Simulation summary

Crystal & Case & Theory & Remark & O K-edge XAS peak cross-section (1st of 3 peaks) [Mb] & X-ray absorption cross-section σ at the 2nd of 3 O K-edge peaks [Mb] & O K-edge XANES intensity at the top of peak 3 of 3 (as a cross section) [Mb] \\
\hline
InGaZnO4 quenched into the amorphous state at 270 K ps⁻¹ & O atom (neighbours Ga at 1.81 Å (which has 4 O), In at 2.09 Å (6 O), In at 2.14 Å (6 O)), quenched sample no. 6, free of defects, convolved with a 1 eV broadening function, energies calibrated on the observed peak of ZnO & LAK with a full core hole on r2SCAN geometries & not checked against measurements; a learned potential made the glass & 1.10 & 0.70 & 0.74 \\